When Ga<sub>2</sub>In<sub>2</sub>N<sub>3</sub>As (Cm, no. 8) is calculated with r2SCAN (remark: without LO-TO splitting), the ω<sub>max</sub>(Γ) is 524 cm^-1.
We ran HSE06 on ZnSeF (C2, no. 5) ((001) in-plane biaxial strain of +0.8%) (remark: without LO-TO splitting) and found that its ω<sub>max</sub>(Γ) is 497 cm^-1.
When L12 PdCu<sub>3</sub> (Pm-3m, no. 221) (pressure: 3 GPa) is calculated with LDA (remark: without LO-TO splitting), the ω<sub>max</sub>(Γ) is 268 cm^-1.
When Pt<sub>2</sub>AuZn (Pmm2, no. 25) is calculated with SevenNet-0 (machine-learned potential) (remark: without LO-TO splitting), the ω<sub>max</sub>(Γ) is 152 cm^-1.